DFT results

Calculations on a two-dimensional structure of HgB2C8N8 (space group P-3m1) (1-layer slab) with r2SCAN+D3(BJ)+SOC yield an energy of cleavage of 0.35 J/m^2.
With r2SCAN+D3(BJ), we obtain for a two-dimensional structure of BiSeBr (space group P63mc) (3 layers thick) an energy of cleavage of 0.26 J/m^2.
Calculations on a two-dimensional structure of TiS5 (space group Cmcm) (3 layers thick) with MACE-MPA-0+D3(BJ) (machine-learned potential) yield an energy of cleavage of 0.37 J/m^2.
Calculations on a two-dimensional structure of GaGeSe (space group R-3m) (2 layers thick) with r2SCAN+D3(BJ) yield an energy of cleavage of 0.27 J/m^2.
With rVV10, we obtain for a two-dimensional structure of GeSeTe (space group Pmm2) (2 layers thick) an energy of cleavage of 0.48 J/m^2.
With rVV10, we obtain for a sheet of MgSn3O4 (space group C2/m) (1 layer) an energy of cleavage of 0.43 J/m^2.
With r2SCAN+D3(BJ)-ATM, we obtain for a two-dimensional structure of WMo3Se4Te4 (space group Cm) (2 layers thick) an energy of cleavage of 0.38 J/m^2.
With rVV10, we obtain for a two-dimensional structure of TaSn3S6Se2 (space group Pm) (1-layer slab) an energy of cleavage of 0.35 J/m^2.
Calculations on a sheet of Li2TeI6 (space group R-3) (2 layers) with PET-MAD-S 1.6+D3(BJ) (machine-learned potential) yield an energy of cleavage of 0.19 J/m^2.
Calculations on a two-dimensional structure of RuI3 (space group P-31m) (2 layers thick) with r2SCAN+D3(BJ) yield an energy of cleavage of 0.24 J/m^2.
Calculations on a two-dimensional structure of ZrReS4 (space group C2/m) (2 layers thick) with rVV10 yield an energy of cleavage of 0.45 J/m^2.
With rVV10, we obtain for a sheet of VPtSSe3 (space group Cm) (1 layer) an energy of cleavage of 0.47 J/m^2.